diffusion of the pair of substitutional F and a vacancy on N sites along the Σ3 (111)[1-10] symmetric tilt grain boundary in rock-salt TiN by DFT (r2SCAN) (remark: not checked against measurements) → migration energy along [1-10] 2.87 eV, migration energy along [11-2] 2.87 eV, lowest activation energy for migration along the boundary minus that in the bulk -0.06 eV, migration barrier in the easiest direction minus the bulk's, plus the segregation energy -0.44 eV
TaN (P-6m2, hexagonal), vacancy-mediated Os diffusion, on Ta's site, paired with a vacancy of Ta by RPBE on r²SCAN geometries (remark: not checked against measurements; activation energies built on it missed their lab check) → migration barrier within the (001) plane 4.15 eV, upper limit on the migration energy for diffusion in all three dimensions 4.69 eV, highest saddle-point energy for solute jumps, relative to the most stable solute–vacancy pair 3.57 eV
ZrB2 (P6/mmm, hexagonal), vacancy-mediated Ir diffusion, on Zr's site, paired with a vacancy of Zr by RPBE on r²SCAN geometries (remark: not checked against measurements; activation energies built on it missed their lab check) → migration barrier within the (001) plane 4.64 eV, upper limit on the migration energy for diffusion in all three dimensions 6.78 eV, highest saddle-point energy for solute jumps, relative to the most stable solute–vacancy pair 2.68 eV
NbSi2 (P6_222, hexagonal), vacancy-mediated Pt diffusion, on Nb's site, paired with a vacancy of Nb by DFT (r2SCAN) (remark: not checked against measurements; an upper bound; activation energies built on it missed their lab check) → migration energy along [001] 4.92 eV, upper limit on the migration energy for diffusion in all three dimensions 5.17 eV, highest saddle-point energy for solute jumps, relative to the most stable solute–vacancy pair 3.72 eV
IrAl (Pm-3m, cubic), vacancy-mediated K diffusion, on Ir's site, paired with a vacancy of Ir by optB86b-vdW on r²SCAN geometries (remark: not checked against measurements; an upper bound; activation energies built on it missed their lab check) → migration barrier in all three dimensions 4.35 eV, highest saddle-point energy for solute jumps, relative to the most stable solute–vacancy pair 1.00 eV
diffusion of the pair of substitutional P and a vacancy on Si sites along the (112)[1-10] symmetric tilt grain boundary in C11b MoSi2 by DFT (r2SCAN) (remark: not checked against measurements) → migration energy along [1-10] 1.79 eV, migration energy along [11-1] 2.52 eV, lowest activation energy for migration along the boundary minus that in the bulk 0.94 eV, migration barrier in the easiest direction minus the bulk's, plus the segregation energy -0.96 eV
Mo2C (Pbcn, orthorhombic), Be_i migration, axes a < c < b by PBEsol on r²SCAN geometries (remark: not checked against measurements) → migration barrier within the (010) plane 2.03 eV, migration barrier in all three dimensions 2.15 eV, formation energy of the highest transition state for Be migration, referenced to bulk Be 3.75 eV
RuAl (Pm-3m, cubic), vacancy-mediated Sc diffusion, starting from Sc on Ru's site and a vacancy of Ru, whose lowest pair has Sc moved to Al's site by RPBE on r²SCAN geometries (remark: not checked against measurements; an upper bound; activation energies built on it missed their lab check) → migration barrier in all three dimensions 2.00 eV, highest saddle-point energy for solute jumps, relative to the most stable solute–vacancy pair 1.49 eV
diffusion of the interstitial N along the coincidence interface of tetragonal WSi2(110) with Ti-terminated TiN(111), matched at 4:9 surface cells, rotated by 0.2°, TiN strained by 1.2% and 0.4% by RPBE (remark: the same calculation in r2SCAN missed its lab check; an idealized interface) → migration energy along [-111] 1.88 eV, Ea for in-plane migration perpendicular to [-111] 1.88 eV, lowest activation energy for migration along the boundary minus that in the bulk 1.07 eV, migration barrier in the easiest direction minus the bulk's, plus the segregation energy -2.33 eV
TiSi (Pnma), Cu migration by the vacancy mechanism, on Si's site, paired with a vacancy of Si, axes b < c < a by RPBE on r²SCAN geometries (remark: not checked against measurements; an upper bound; activation energies built on it missed their lab check) → migration energy along [010] 2.73 eV, upper limit on the migration energy for diffusion in all three dimensions 2.74 eV
diffusion of the Sc self-interstitial along the coincidence interface of Al3Sc(111) with N-terminated wurtzite AlN(000-1), matched at 4:13 surface cells, rotated by 13.9°, AlN strained by 3.2% and 3.2% by DFT (r2SCAN) (remark: this method missed its lab check; an idealized interface; the defect's lowest form includes an antisite, and might come apart; a path might leave an antisite behind; may depend on the cell's width) → migration energy along [10-1] 2.74 eV, migration energy along [-12-1] 2.74 eV, lowest activation energy for migration along the boundary minus that in the bulk 1.94 eV, migration barrier in the easiest direction minus the bulk's, plus the segregation energy -2.17 eV
diffusion of the interstitial H along the coincidence interface of tetragonal MoSi2(110) with Ti-terminated TiN(111), matched at 4:9 surface cells, rotated by 0.1°, TiN strained by 0.9% and 0.6% by RPBE (remark: the same calculation in r2SCAN missed its lab check; an idealized interface) → migration energy along [-111] 0.98 eV, Ea for in-plane migration perpendicular to [-111] 0.98 eV, lowest activation energy for migration along the boundary minus that in the bulk 0.62 eV, migration barrier in the easiest direction minus the bulk's, plus the segregation energy -0.60 eV